Simulation summary

In4SSe3Te2 in R3m
functional: optB86b-vdW
remark: doubtful: it includes the strain energy of another functional's geometry
energy of formation: -0.40 eV per atom

Co2PdNi3As3 in Amm2, no. 38
functional: PET-OMat-S (machine-learned potential)
energy of formation: -0.21 eV per atom

Zr6CuGa in Pm-3
functional: WC
remark: doubtful: it includes the strain energy of another functional's geometry
energy of formation: -0.19 eV per atom

Hg7S3Te4 in Imm2, no. 44
functional: r2SCAN+rVV10
remark: doubtful: it includes the strain energy of another functional's geometry
energy of formation: -0.17 eV per atom